{"compound": "tetragonal CuAl₂(101) on tetragonal Ti₅Te₄(110), coincidence cell 2", "method": "r2SCAN+rVV10", "work of separation [J/m^2]": 0.910, "shortest distance across the interface [angstrom]": 2.54, "junction contact potential [eV]": 0.844}